DFT-r2SCAN run on Hf3O (space group R32) finished: states at Fermi level with spin-orbit coupling = 0.31 per eV per atom, cohesive energy with spin-orbit coupling = 6.68 eV/atom